Calculated properties

## hexagonal Mo₃Rb₂As₃ in No. 187, neutral Rb-site vacancy (site 1 of 2), 32 atoms per supercell
DFT (r2SCAN) results
mean outward shift of the defect site's first shell of neighbours: 0.018 Å
largest shift of a host atom: 0.121 Å

## trigonal SnAuPd₂Sb in No. 156, neutral Sb-site vacancy, 30 atoms per supercell
DFT (r2SCAN) results
mean outward shift of the defect site's first shell of neighbours: 0.011 Å
largest shift of a host atom: 0.408 Å

## MnCr2Se4 in P-1, neutral Cr vacancy, 28-atom cell
DFT-PBEsol results
mean outward shift of the defect site's first shell of neighbours: 0.018 Å
largest shift of a host atom: 0.151 Å

## tetragonal ZnNi₄Y₂As₃ in No. 115, neutral Ni-site vacancy (site 3 of 3), 30 atoms per supercell
DFT (r2SCAN) results
mean outward shift of the defect site's first shell of neighbours: -0.116 Å
largest shift of a host atom: 0.274 Å

## hexagonal Al₂GaP₃ in No. 186, neutral P-site vacancy (next to 3 Al and 1 Ga), 36 atoms per supercell
DFT (r2SCAN) results
mean outward shift of the defect site's first shell of neighbours: -0.161 Å
largest shift of a host atom: 0.193 Å

## tetragonal NiLaCa₂Ba in No. 123, neutral Ba-site vacancy, 30 atoms per supercell
DFT (r2SCAN) results
mean outward shift of the defect site's first shell of neighbours: -0.140 Å
largest shift of a host atom: 0.217 Å

## InGa4P3As2 in I-4m2, neutral P vacancy (site 2 of 2), 30-atom cell
DFT (r2SCAN) results
mean outward shift of the defect site's first shell of neighbours: -0.083 Å
largest shift of a host atom: 0.467 Å

## tetragonal SnCu₄Ba₂Ge₃ in No. 115, neutral Ge-site vacancy (4-fold site), 30 atoms per supercell
DFT (r2SCAN) results
mean outward shift of the defect site's first shell of neighbours: 0.216 Å
largest shift of a host atom: 0.243 Å